{"formula": "Y3N", "sg": "R-3c", "xc": "DFT-PBEsol", "ab-plane electron-phonon resistivity at room temperature [micro-ohm cm]": 97.73, "phonon-limited resistivity along the c axis at room temperature [micro-ohm cm]": 45.19, "λe-ph": 0.563, "electron mean free path at room temperature [nm]": 2.447}
{"formula": "trigonal In₆PAs₄Sb", "sg": "P3m1, no. 156", "xc": "DFT-PBEsol", "mean atomic volume [A^3/atom]": 29}
{"formula": "tetragonal Ba₂Sr₂Bi₂O", "sg": "I4/mmm, no. 139", "xc": "DFT-r2SCAN", "computed Eg [eV]": 1.0}
{"formula": "monoclinic SnSi₄Ge₂C", "sg": "Pm, no. 6", "case": "-1% (001) biaxial strain", "xc": "DFT-r2SCAN", "density of states within about 0.2 eV of the Fermi energy [states/eV per atom]": 0.111, "E_strain [meV atom⁻¹]": 2.528, "average in-plane stress (tensile positive) [GPa]": -1.999}